- VPtS₄ (P2/m), on the lattice of NbPtS4: DFT (r2SCAN) density of states within about 0.2 eV of the Fermi level 0.391 states/eV per atom, spin polarisation near the Fermi level 75.55 %, largest spin moment on one atom 1.285 μB
- TiBi₂ScO₆ (R3), on the lattice of TiBi2FeO6: DFT-PBEsol density of states within about 0.2 eV of the Fermi level 0.421 states/eV per atom, elastic constant C11 166.0 GPa, elastic constant C12 222.4 GPa, elastic constant C13 121.8 GPa, elastic constant C33 136.6 GPa, elastic constant C44 60.81 GPa